Relaxed structures from a DFT study of interstitial H near the interface of pseudomorphic Ge on Si(001)

They can include metastable forms and reference structures, such as a clean host or a free molecule. Learned potentials proposed many of the starting structures, and made any amorphous part.

A periodic cell (Ge120HSi120, net moment 1 μB), relaxed in r2SCAN:
241
Lattice="12.174 0 0 0 12.174 0 0 0 33.8162" pbc="T T T"
Ge 7.916 0.599 0.725
Ge 11.569 1.816 0.722
Ge 3.047 3.034 0.723
Ge 6.696 4.247 0.729
Ge 10.351 5.466 0.725
Ge 1.831 6.685 0.725
Ge 5.483 7.902 0.725
Ge 9.139 9.117 0.729
Ge 0.613 10.338 0.722
Ge 4.265 11.556 0.724
Ge 3.654 1.209 2.185
Ge 7.306 2.423 2.189
Ge 10.96 3.641 2.187
Ge 2.438 4.86 2.187
Ge 6.091 6.077 2.188
Ge 9.745 7.293 2.189
Ge 1.221 8.513 2.185
Ge 4.873 9.73 2.186
Ge 8.525 10.947 2.186
Ge 0.003 12.165 2.185
Ge 1.827 0.603 3.64
Ge 5.479 1.819 3.643
Ge 9.132 3.037 3.642
Ge 0.611 4.254 3.642
Ge 4.263 5.472 3.642
Ge 7.916 6.689 3.642
Ge 11.57 7.907 3.643
Ge 3.046 9.125 3.641
Ge 6.698 10.342 3.641
Ge 10.35 11.559 3.64
Ge 9.741 1.212 5.1
Ge 1.219 2.429 5.1
Ge 4.871 3.647 5.1
Ge 8.524 4.864 5.1
Ge 0.003 6.081 5.1
Ge 3.654 7.3 5.1
Ge 7.306 8.517 5.099
Ge 10.958 9.734 5.099
Ge 2.436 10.952 5.099
Ge 6.088 12.168 5.1
Ge 7.913 0.607 6.556
Ge 11.565 1.825 6.556
Ge 3.044 3.042 6.556
Ge 6.696 4.26 6.556
Ge 10.349 5.477 6.557
Ge 1.827 6.694 6.557
Ge 5.479 7.912 6.556
Ge 9.131 9.13 6.556
Ge 0.609 10.347 6.556
Ge 4.26 11.564 6.557
Ge 0 0 8.014
Ge 3.652 1.217 8.015
Ge 7.305 2.435 8.014
Ge 10.956 3.652 8.015
Ge 2.435 4.869 8.015
Ge 6.087 6.087 8.015
Ge 9.738 7.304 8.014
Ge 1.217 8.521 8.014
Ge 4.869 9.739 8.015
Ge 8.522 10.956 8.014
Ge 1.825 0.612 9.472
Ge 5.478 1.83 9.471
Ge 9.129 3.046 9.472
Ge 0.607 4.264 9.472
Ge 4.259 5.481 9.472
Ge 7.912 6.699 9.472
Ge 11.562 7.917 9.471
Ge 3.041 9.134 9.471
Ge 6.694 10.351 9.471
Ge 10.346 11.569 9.471
Ge 6.087 0.006 10.929
Ge 9.738 1.221 10.931
Ge 1.215 2.439 10.931
Ge 4.868 3.656 10.93
Ge 8.52 4.873 10.931
Ge 12.169 6.092 10.929
Ge 3.649 7.309 10.929
Ge 7.302 8.526 10.929
Ge 10.954 9.744 10.93
Ge 2.433 10.961 10.929
Ge 7.911 0.616 12.388
Ge 11.562 1.834 12.388
Ge 3.04 3.051 12.387
Ge 6.692 4.268 12.387
Ge 10.344 5.486 12.388
Ge 1.82 6.706 12.384
Ge 5.475 7.921 12.385
Ge 9.127 9.139 12.386
Ge 0.605 10.357 12.386
Ge 4.259 11.576 12.384
Ge 12.17 0.008 13.847
Ge 3.649 1.226 13.845
Ge 7.301 2.442 13.845
Ge 10.952 3.66 13.847
Ge 2.426 4.881 13.84
Ge 6.082 6.096 13.844
Ge 9.735 7.314 13.845
Ge 1.214 8.533 13.844
Ge 4.869 9.751 13.84
Ge 8.518 10.964 13.847
Ge 1.822 0.621 15.301
Ge 5.474 1.836 15.301
Ge 9.125 3.054 15.302
Ge 0.604 4.274 15.301
Ge 4.249 5.494 15.293
Ge 7.907 6.709 15.3
Ge 11.56 7.927 15.299
Ge 3.042 9.15 15.293
Ge 6.691 10.358 15.302
Ge 10.343 11.576 15.303
Ge 6.081 0.01 16.766
Ge 9.732 1.228 16.764
Ge 1.212 2.448 16.763
Ge 4.854 3.667 16.752
Ge 8.514 4.883 16.761
Ge 12.17 6.103 16.76
Ge 3.652 7.328 16.753
Ge 7.301 8.534 16.767
Ge 10.953 9.75 16.765
Ge 2.431 10.97 16.764
Si 6.674 4.283 18.149
Si 7.905 0.621 18.168
Si 11.558 1.841 18.163
Si 3.037 3.057 18.166
Si 10.342 5.495 18.161
Si 1.827 6.727 18.15
Si 5.472 7.928 18.168
Si 9.127 9.143 18.169
Si 0.605 10.362 18.167
Si 4.255 11.577 18.17
Si 12.168 0.015 19.519
Si 3.644 1.229 19.526
Si 7.272 2.458 19.496
Si 10.949 3.67 19.514
Si 2.441 4.906 19.496
Si 6.08 6.101 19.521
Si 9.736 7.317 19.527
Si 1.215 8.539 19.524
Si 4.865 9.752 19.527
Si 8.518 10.968 19.526
Si 9.093 3.079 20.845
Si 0.614 4.308 20.846
Si 1.816 0.612 20.886
Si 5.47 1.835 20.885
Si 4.257 5.488 20.883
Si 7.906 6.71 20.883
Si 11.564 7.93 20.887
Si 3.041 9.138 20.89
Si 6.693 10.358 20.888
Si 10.349 11.577 20.884
Si 6.086 0.009 22.249
Si 9.672 1.249 22.182
Si 1.249 2.495 22.183
Si 4.862 3.659 22.247
Si 8.512 4.885 22.243
Si 12.173 6.102 22.245
Si 3.652 7.308 22.25
Si 7.299 8.533 22.248
Si 10.95 9.752 22.252
Si 2.437 10.965 22.254
Si 11.448 2.169 23.354
Si 7.909 0.623 23.615
Si 3.043 3.032 23.615
Si 6.689 4.269 23.607
Si 10.33 5.53 23.601
Si 1.837 6.664 23.609
Si 5.478 7.912 23.612
Si 9.121 9.151 23.609
Si 0.637 10.263 23.604
Si 4.267 11.556 23.614
H 11.871 0.914 24.294
Si 3.655 1.203 24.969
Si 7.297 2.443 24.971
Si 10.927 3.737 24.981
Si 2.444 4.849 24.975
Si 6.086 6.087 24.973
Si 9.728 7.336 24.975
Si 1.235 8.469 24.983
Si 4.875 9.731 24.978
Si 8.521 10.967 24.969
Si 0.117 11.831 25.232
Si 5.479 1.817 26.335
Si 9.128 3.034 26.331
Si 0.615 4.247 26.333
Si 4.266 5.467 26.336
Si 7.913 6.692 26.335
Si 11.566 7.898 26.339
Si 3.053 9.115 26.341
Si 6.703 10.341 26.337
Si 1.893 0.577 26.403
Si 10.315 11.505 26.401
Si 9.749 1.214 27.699
Si 1.215 2.423 27.701
Si 4.872 3.641 27.697
Si 8.524 4.861 27.695
Si 0.001 6.07 27.698
Si 3.659 7.29 27.701
Si 7.308 8.512 27.701
Si 10.951 9.692 27.738
Si 2.471 10.921 27.74
Si 6.094 12.164 27.699
Si 7.921 0.597 29.058
Si 11.571 1.811 29.064
Si 3.047 3.031 29.058
Si 6.7 4.247 29.057
Si 10.35 5.461 29.059
Si 1.829 6.683 29.057
Si 5.485 7.899 29.062
Si 9.124 9.094 29.087
Si 0.616 10.33 29.07
Si 4.292 11.541 29.087
Si 3.659 1.205 30.421
Si 7.31 2.422 30.419
Si 10.96 3.638 30.422
Si 2.438 4.857 30.419
Si 6.093 6.071 30.421
Si 9.738 7.273 30.438
Si 1.223 8.505 30.427
Si 4.89 9.716 30.439
Si 8.528 10.942 30.422
Si 0.006 12.158 30.425
Si 1.832 0.597 31.782
Si 5.484 1.815 31.781
Si 9.134 3.029 31.783
Si 0.612 4.249 31.781
Si 4.265 5.465 31.78
Si 7.913 6.672 31.793
Si 11.569 7.896 31.786
Si 3.051 9.116 31.785
Si 6.711 10.332 31.794
Si 10.353 11.551 31.783
Si 9.743 1.204 33.137
Si 1.222 2.423 33.136
Si 4.874 3.641 33.137
Si 8.523 4.85 33.145
Si 0.004 6.073 33.14
Si 3.658 7.291 33.139
Si 7.315 8.505 33.145
Si 10.961 9.725 33.138
Si 2.44 10.945 33.137
Si 6.091 12.163 33.138

A periodic cell (Ge120HSi120, net moment 1 μB), relaxed in r2SCAN:
241
Lattice="12.174 0 0 0 12.174 0 0 0 33.8162" pbc="T T T"
Ge 7.906 0.61 0.717
Ge 11.558 1.826 0.714
Ge 3.037 3.044 0.716
Ge 6.689 4.261 0.719
Ge 10.341 5.476 0.717
Ge 1.823 6.696 0.716
Ge 5.474 7.915 0.716
Ge 9.125 9.128 0.716
Ge 0.6 10.348 0.713
Ge 4.254 11.566 0.715
Ge 12.168 0 2.179
Ge 3.647 1.218 2.179
Ge 7.3 2.436 2.182
Ge 10.952 3.651 2.18
Ge 2.431 4.871 2.18
Ge 6.082 6.09 2.18
Ge 9.736 7.304 2.18
Ge 1.212 8.523 2.178
Ge 4.864 9.741 2.18
Ge 8.515 10.957 2.179
Ge 1.82 0.609 3.634
Ge 5.473 1.827 3.636
Ge 9.127 3.044 3.637
Ge 0.606 4.262 3.635
Ge 4.258 5.48 3.636
Ge 7.91 6.697 3.635
Ge 11.562 7.914 3.635
Ge 3.038 9.131 3.634
Ge 6.69 10.349 3.635
Ge 10.341 11.565 3.634
Ge 6.083 0.001 5.097
Ge 9.736 1.218 5.098
Ge 1.215 2.436 5.097
Ge 4.868 3.654 5.098
Ge 8.521 4.872 5.097
Ge -0.001 6.089 5.096
Ge 3.649 7.307 5.096
Ge 7.301 8.523 5.096
Ge 10.953 9.74 5.096
Ge 2.43 10.958 5.096
Ge 7.909 0.609 6.554
Ge 11.563 1.827 6.553
Ge 3.042 3.045 6.553
Ge 6.696 4.262 6.554
Ge 10.348 5.48 6.554
Ge 1.826 6.697 6.554
Ge 5.476 7.914 6.553
Ge 9.128 9.131 6.553
Ge 0.605 10.349 6.553
Ge 4.257 11.566 6.553
Ge 12.172 0.002 8.017
Ge 3.651 1.219 8.016
Ge 7.305 2.437 8.017
Ge 10.958 3.655 8.016
Ge 2.437 4.872 8.017
Ge 6.088 6.09 8.016
Ge 9.74 7.307 8.017
Ge 1.216 8.524 8.015
Ge 4.867 9.741 8.016
Ge 8.519 10.957 8.016
Ge 1.825 0.609 9.473
Ge 5.478 1.827 9.473
Ge 9.132 3.045 9.473
Ge 0.611 4.262 9.473
Ge 4.264 5.48 9.474
Ge 7.915 6.697 9.473
Ge 11.567 7.915 9.474
Ge 3.043 9.132 9.473
Ge 6.694 10.348 9.473
Ge 10.346 11.566 9.472
Ge 6.088 0.002 10.936
Ge 9.74 1.219 10.936
Ge 1.22 2.437 10.937
Ge 4.873 3.654 10.937
Ge 8.526 4.872 10.937
Ge 0.004 6.089 10.936
Ge 3.655 7.307 10.935
Ge 7.306 8.524 10.936
Ge 10.958 9.741 10.936
Ge 2.435 10.958 10.937
Ge 7.915 0.61 12.392
Ge 11.568 1.826 12.392
Ge 3.047 3.044 12.393
Ge 6.7 4.262 12.393
Ge 10.353 5.48 12.393
Ge 1.831 6.696 12.393
Ge 5.481 7.915 12.393
Ge 9.133 9.132 12.393
Ge 0.61 10.349 12.393
Ge 4.263 11.567 12.393
Ge 0.003 0.002 13.857
Ge 3.655 1.219 13.857
Ge 7.309 2.436 13.857
Ge 10.96 3.652 13.854
Ge 2.441 4.871 13.856
Ge 6.091 6.09 13.854
Ge 9.746 7.308 13.855
Ge 1.223 8.524 13.854
Ge 4.874 9.743 13.855
Ge 8.526 10.96 13.855
Ge 1.831 0.61 15.312
Ge 5.483 1.827 15.312
Ge 9.136 3.044 15.312
Ge 0.613 4.259 15.308
Ge 4.267 5.48 15.311
Ge 7.919 6.699 15.307
Ge 11.573 7.915 15.311
Ge 3.049 9.133 15.309
Ge 6.701 10.352 15.31
Ge 10.352 11.567 15.312
Ge 6.093 0.002 16.777
Ge 9.747 1.219 16.778
Ge 1.223 2.437 16.777
Ge 4.876 3.654 16.777
Ge 8.525 4.874 16.772
Ge 0.005 6.086 16.77
Ge 3.659 7.309 16.772
Ge 7.315 8.526 16.771
Ge 10.967 9.743 16.776
Ge 2.441 10.958 16.777
Si 7.921 0.611 18.18
Si 11.574 1.827 18.182
Si 3.05 3.046 18.179
Si 6.703 4.262 18.178
Si 10.35 5.483 18.172
Si 1.831 6.695 18.169
Si 5.489 7.92 18.17
Si 9.142 9.132 18.175
Si 0.618 10.352 18.183
Si 4.268 11.567 18.179
Si 0.018 0.006 19.545
Si 3.656 1.219 19.534
Si 7.311 2.436 19.538
Si 10.957 3.66 19.526
Si 2.437 4.874 19.53
Si 6.095 6.095 19.526
Si 9.748 7.308 19.534
Si 1.222 8.516 19.526
Si 4.876 9.738 19.531
Si 8.537 10.957 19.531
Si 1.845 0.616 20.912
Si 5.484 1.825 20.897
Si 9.14 3.044 20.896
Si 0.605 4.266 20.884
Si 4.269 5.487 20.883
Si 7.92 6.696 20.892
Si 11.573 7.92 20.897
Si 3.044 9.127 20.883
Si 6.711 10.343 20.884
Si 10.36 11.571 20.899
Si 4.893 3.672 22.243
Si 3.657 7.306 22.249
Si 6.121 12.168 22.244
Si 9.759 1.225 22.264
Si 1.233 2.458 22.256
Si 8.533 4.872 22.255
Si 0.006 6.091 22.251
Si 7.313 8.521 22.253
Si 10.971 9.747 22.263
Si 2.459 10.949 22.255
Si 7.929 0.613 23.616
Si 11.589 1.835 23.624
Si 3.055 3.123 23.586
Si 6.712 4.255 23.614
Si 10.357 5.483 23.614
Si 1.827 6.713 23.612
Si 5.487 7.899 23.611
Si 9.137 9.134 23.614
Si 0.625 10.366 23.623
Si 4.315 11.509 23.585
H 2.158 0.72 23.857
Si 3.427 1.143 24.805
Si -0.001 0.006 24.995
Si 7.272 2.418 24.98
Si 10.947 3.652 24.974
Si 2.436 4.9 24.98
Si 6.089 6.076 24.971
Si 9.74 7.306 24.974
Si 1.212 8.532 24.973
Si 4.886 9.716 24.98
Si 8.511 10.953 24.976
Si 5.393 1.798 26.27
Si 9.113 3.038 26.328
Si 0.606 4.26 26.332
Si 4.263 5.482 26.342
Si 7.912 6.695 26.332
Si 11.564 7.916 26.336
Si 3.041 9.134 26.334
Si 6.693 10.345 26.342
Si 10.334 11.562 26.33
Si 1.787 0.598 26.404
Si 6.062 0.016 27.668
Si 9.725 1.215 27.691
Si 1.205 2.446 27.72
Si 4.86 3.626 27.667
Si 8.513 4.865 27.69
Si 12.17 6.085 27.693
Si 3.651 7.309 27.697
Si 7.304 8.52 27.698
Si 10.948 9.74 27.695
Si 2.432 10.945 27.722
Si 7.892 0.61 29.041
Si 6.68 4.252 29.039
Si 11.546 1.829 29.06
Si 3.044 3.05 29.057
Si 10.341 5.477 29.051
Si 1.823 6.695 29.054
Si 5.475 7.915 29.057
Si 9.127 9.127 29.057
Si 0.597 10.339 29.063
Si 4.265 11.564 29.058
Si 12.164 0 30.414
Si 3.646 1.217 30.412
Si 7.292 2.433 30.408
Si 10.942 3.654 30.418
Si 2.432 4.872 30.416
Si 6.079 6.08 30.406
Si 9.733 7.301 30.416
Si 1.208 8.515 30.419
Si 4.869 9.74 30.419
Si 8.51 10.96 30.407
Si 1.819 0.609 31.772
Si 5.47 1.827 31.774
Si 9.117 3.044 31.775
Si 0.602 4.261 31.773
Si 4.257 5.481 31.777
Si 7.904 6.691 31.771
Si 11.557 7.908 31.779
Si 3.038 9.131 31.774
Si 6.693 10.348 31.778
Si 10.336 11.566 31.771
Si 6.081 0.002 33.13
Si 9.73 1.217 33.129
Si 1.211 2.435 33.129
Si 4.864 3.653 33.13
Si 8.512 4.869 33.131
Si 12.168 6.083 33.133
Si 3.648 7.307 33.13
Si 7.3 8.519 33.128
Si 10.948 9.739 33.127
Si 2.428 10.957 33.128

A periodic cell (Ge120HSi120, net moment 1 μB), relaxed in r2SCAN:
241
Lattice="12.174 0 0 0 12.174 0 0 0 33.8162" pbc="T T T"
Ge 7.925 0.613 0.725
Ge 11.574 1.83 0.722
Ge 3.052 3.049 0.723
Ge 6.707 4.266 0.724
Ge 10.356 5.482 0.722
Ge 1.835 6.7 0.723
Ge 5.492 7.924 0.73
Ge 9.148 9.132 0.731
Ge 0.619 10.351 0.722
Ge 4.272 11.569 0.723
Ge 0.007 0.003 2.184
Ge 3.659 1.221 2.184
Ge 7.312 2.439 2.187
Ge 10.962 3.655 2.184
Ge 2.441 4.873 2.185
Ge 6.094 6.091 2.187
Ge 9.749 7.305 2.19
Ge 1.224 8.525 2.186
Ge 4.879 9.747 2.191
Ge 8.53 10.96 2.187
Ge 1.832 0.611 3.639
Ge 5.484 1.83 3.64
Ge 9.137 3.047 3.641
Ge 0.614 4.263 3.64
Ge 4.266 5.481 3.64
Ge 7.919 6.699 3.642
Ge 11.574 7.915 3.644
Ge 3.05 9.134 3.641
Ge 6.704 10.354 3.644
Ge 10.355 11.569 3.641
Ge 6.091 0.004 5.1
Ge 9.743 1.22 5.099
Ge 1.22 2.436 5.098
Ge 4.872 3.654 5.098
Ge 8.525 4.872 5.1
Ge 0.004 6.087 5.1
Ge 3.655 7.306 5.098
Ge 7.308 8.524 5.099
Ge 10.96 9.741 5.099
Ge 2.437 10.959 5.098
Ge 7.916 0.611 6.556
Ge 11.568 1.827 6.556
Ge 3.045 3.044 6.554
Ge 6.697 4.262 6.555
Ge 10.35 5.48 6.556
Ge 1.829 6.696 6.556
Ge 5.48 7.914 6.555
Ge 9.133 9.132 6.556
Ge 0.611 10.349 6.556
Ge 4.263 11.567 6.555
Ge -0.001 0 8.014
Ge 3.651 1.218 8.013
Ge 7.304 2.436 8.014
Ge 10.956 3.652 8.014
Ge 2.434 4.869 8.014
Ge 6.086 6.087 8.014
Ge 9.738 7.305 8.014
Ge 1.216 8.522 8.013
Ge 4.868 9.739 8.013
Ge 8.521 10.957 8.014
Ge 1.824 0.609 9.47
Ge 5.476 1.825 9.47
Ge 9.129 3.043 9.471
Ge 0.607 4.261 9.47
Ge 4.259 5.478 9.47
Ge 7.911 6.696 9.47
Ge 11.563 7.914 9.47
Ge 3.041 9.13 9.47
Ge 6.693 10.347 9.469
Ge 10.346 11.565 9.471
Ge 9.734 1.216 10.929
Ge 1.212 2.433 10.928
Ge 4.864 3.651 10.928
Ge 8.517 4.869 10.929
Ge 12.168 6.086 10.928
Ge 3.647 7.303 10.928
Ge 7.3 8.521 10.928
Ge 10.952 9.738 10.929
Ge 2.429 10.955 10.928
Ge 6.081 12.171 10.927
Ge 7.906 0.604 12.383
Ge 11.56 1.824 12.386
Ge 3.037 3.042 12.385
Ge 6.689 4.259 12.384
Ge 10.342 5.477 12.385
Ge 1.819 6.696 12.384
Ge 5.472 7.911 12.384
Ge 9.125 9.128 12.386
Ge 0.603 10.347 12.386
Ge 4.254 11.563 12.385
Ge 3.642 1.214 13.843
Ge 7.293 2.429 13.839
Ge 10.947 3.649 13.843
Ge 2.423 4.868 13.84
Ge 6.078 6.084 13.842
Ge 9.73 7.301 13.844
Ge 1.209 8.52 13.844
Ge 4.86 9.736 13.843
Ge 8.513 10.953 13.844
Ge 12.165 12.171 13.844
Ge 1.816 0.606 15.3
Ge 5.466 1.824 15.297
Ge 9.118 3.036 15.293
Ge 0.599 4.258 15.298
Ge 4.247 5.479 15.293
Ge 7.902 6.692 15.297
Ge 11.556 7.91 15.299
Ge 3.034 9.128 15.3
Ge 6.685 10.344 15.297
Ge 10.338 11.562 15.299
Ge 9.725 1.214 16.76
Ge 1.204 2.432 16.762
Ge 4.849 3.651 16.753
Ge 8.505 4.859 16.753
Ge 12.162 6.083 16.761
Ge 3.641 7.301 16.761
Ge 7.29 8.517 16.759
Ge 10.945 9.735 16.761
Ge 2.423 10.953 16.762
Ge 6.072 12.17 16.758
Si 7.896 0.606 18.16
Si 11.551 1.822 18.163
Si 3.029 3.041 18.163
Si 6.671 4.261 18.152
Si 10.331 5.464 18.152
Si 1.815 6.691 18.165
Si 5.465 7.91 18.166
Si 9.116 9.125 18.16
Si 0.597 10.342 18.163
Si 4.248 11.562 18.165
Si 3.638 1.215 19.519
Si 7.272 2.436 19.502
Si 10.941 3.647 19.517
Si 2.422 4.865 19.522
Si 6.072 6.082 19.519
Si 9.716 7.285 19.5
Si 1.204 8.516 19.519
Si 4.856 9.736 19.521
Si 8.505 10.952 19.513
Si 12.158 12.168 19.515
Si 1.81 0.604 20.876
Si 5.461 1.825 20.882
Si 9.092 3.051 20.852
Si 0.596 4.255 20.883
Si 4.247 5.475 20.884
Si 7.899 6.69 20.878
Si 11.541 7.884 20.853
Si 3.03 9.128 20.884
Si 6.682 10.346 20.883
Si 10.33 11.559 20.871
Si 6.069 -0.001 22.244
Si 9.691 1.224 22.203
Si 1.212 2.427 22.241
Si 4.86 3.651 22.247
Si 8.511 4.867 22.24
Si 12.164 6.082 22.243
Si 3.64 7.303 22.244
Si 7.289 8.515 22.241
Si 10.919 9.703 22.203
Si 2.422 10.96 22.241
Si 11.503 1.863 23.539
Si 0.576 10.282 23.54
Si 7.898 0.608 23.602
Si 3.034 3.047 23.61
Si 6.691 4.261 23.606
Si 10.34 5.474 23.604
Si 1.816 6.695 23.606
Si 5.466 7.909 23.605
Si 9.114 9.12 23.601
Si 4.246 11.558 23.61
Si 11.828 12.06 24.707
Si 3.734 1.246 24.963
Si 7.335 2.446 24.966
Si 10.964 3.655 24.972
Si 2.442 4.877 24.971
Si 6.086 6.088 24.969
Si 9.73 7.3 24.964
Si 1.201 8.518 24.973
Si 4.848 9.731 24.968
Si 8.469 10.939 24.959
H 0.912 0.307 25.644
Si 5.528 1.845 26.342
Si 9.149 3.053 26.332
Si 0.621 4.266 26.328
Si 4.266 5.484 26.336
Si 7.911 6.696 26.332
Si 11.554 7.907 26.329
Si 3.032 9.128 26.328
Si 6.662 10.338 26.334
Si 10.263 11.537 26.338
Si 2.163 0.722 26.589
Si 6.098 0.001 27.698
Si 9.75 1.226 27.691
Si 4.883 3.664 27.699
Si 8.53 4.874 27.695
Si 0.006 6.089 27.694
Si 3.656 7.31 27.696
Si 7.306 8.523 27.694
Si 10.963 9.737 27.69
Si 1.246 2.501 27.76
Si 2.492 10.922 27.76
Si 7.928 0.61 29.057
Si 11.575 1.824 29.059
Si 3.077 3.08 29.097
Si 6.708 4.269 29.059
Si 10.356 5.481 29.055
Si 1.833 6.702 29.057
Si 5.486 7.917 29.06
Si 9.136 9.133 29.053
Si 0.61 10.356 29.059
Si 4.305 11.56 29.097
Si 0.012 0.005 30.424
Si 3.667 1.225 30.43
Si 7.314 2.438 30.417
Si 10.966 3.656 30.416
Si 2.456 4.9 30.447
Si 6.098 6.094 30.422
Si 9.749 7.309 30.416
Si 1.227 8.528 30.418
Si 4.904 9.733 30.447
Si 8.536 10.959 30.418
Si 1.839 0.615 31.785
Si 5.492 1.832 31.787
Si 9.14 3.047 31.779
Si 0.619 4.267 31.781
Si 4.28 5.498 31.799
Si 7.925 6.702 31.781
Si 11.575 7.918 31.779
Si 3.056 9.136 31.783
Si 6.724 10.347 31.798
Si 10.359 11.569 31.781
Si 6.1 0.004 33.14
Si 9.748 1.221 33.135
Si 1.226 2.441 33.137
Si 4.881 3.659 33.14
Si 8.531 4.873 33.134
Si 0.008 6.092 33.135
Si 3.666 7.319 33.147
Si 7.325 8.522 33.148
Si 10.968 9.742 33.137
Si 2.446 10.961 33.137
